DFT results

tetragonal AlGaAs₂(100) [zincblende (110)] on an orthorhombic Ca₃SiO(100) substrate
functional: r2SCAN+rVV10
work of separation: 1.14 J m-2
d_min (film–substrate): 2.29 Å
interfacial dipole: 2.52 eV

monoclinic ZrS₃(001) on a trigonal Se(101̄0) substrate
functional: r2SCAN+rVV10
work of separation: 0.26 J m-2
d_min (film–substrate): 3.37 Å
interfacial dipole: -0.09 eV

B20 PdGa(110) on a rhombohedral Ni₃C(011̄2) substrate
functional: r2SCAN+rVV10
work of separation: 3.68 J m-2
d_min (film–substrate): 2.26 Å
Φ(film) − Φ(substrate): -0.16 eV

Ag(111) on SrHfO3(001) (orthorhombic perovskite structure)
functional: r2SCAN+rVV10
remark: this method failed a lab check: a work of adhesion's change between two substrates
work of separation: 0.84 J m-2
Wad (capped at 2γ_metal): 0.84 J m-2
equilibrium contact angle: 109 deg

orthorhombic BaTiO₃(010) on a trigonal SrMg₂As₂(0001) substrate
functional: r2SCAN+rVV10
work of separation: 0.96 J m-2
d_min (film–substrate): 1.95 Å
interfacial dipole: -0.27 eV

F-43m AlAs(110) on P-43m Cu3TaSe4(110)
functional: r2SCAN+rVV10
work of separation: 0.83 J m-2
d_min (film–substrate): 2.31 Å
interfacial dipole: 0.44 eV

B-ended ReB₂(0001)–Mg(0001) interface
functional: r2SCAN+rVV10
work of separation: 2.06 J m-2
Wad (capped at 2γ_metal): 1.33 J m-2
equilibrium contact angle: 0 deg
equilibrium interface separation deq: 1.81 Å

orthorhombic MgGeN₂(100) on a rhombohedral RbNdS₂(101̄1) substrate
functional: r2SCAN+rVV10
work of separation: 1.06 J m-2
d_min (film–substrate): 2.30 Å
interfacial dipole: 0.70 eV

rhombohedral MoS₂(0001) on a β-Lu₂Si₂O₇(110) substrate
functional: r2SCAN+rVV10
work of separation: 0.35 J m-2
d_min (film–substrate): 2.89 Å
interfacial dipole: -0.13 eV

P213 PtAl(110) on Pnma TlF3(101)
functional: r2SCAN+rVV10
remark: this method failed a lab check: work of separation
work of separation: 3.29 J m-2

L12 ScRh₃(110) on a perovskite GdGaO₃(001) substrate
functional: r2SCAN+rVV10
remark: this method failed a lab check: work of separation
work of separation: 2.25 J m-2

Nb(110) on ZrSi(210) (FeB structure)
functional: r2SCAN+rVV10
remark: this method failed its lab check
work of separation: 3.56 J m-2
Wad (capped at 2γ_metal): 3.56 J m-2
equilibrium contact angle: 64 deg

tetragonal Y₂BiO₂(001) on a wurtz-kesterite Ag₂ZnSiS₄(010) substrate
functional: r2SCAN+rVV10
remark: this method failed a lab check: work of separation
work of separation: 1.67 J m-2

Fd-3m HfMo2(111) on I4/mmm WSi2(110)
functional: r2SCAN+rVV10
work of separation: 4.85 J m-2
d_min (film–substrate): 2.59 Å
Φ(film) − Φ(substrate): 0.55 eV

cubic Rb₂O(110) on a pyrite-type PtAs₂(110) substrate
functional: r2SCAN+rVV10
work of separation: 1.19 J m-2
d_min (film–substrate): 1.74 Å
interfacial dipole: -2.94 eV

rhombohedral Ga₂O₃(011̄2) on an orthorhombic Si₂N₂O(110) substrate
functional: r2SCAN+rVV10
work of separation: 3.17 J m-2
d_min (film–substrate): 1.67 Å
interfacial dipole: -0.77 eV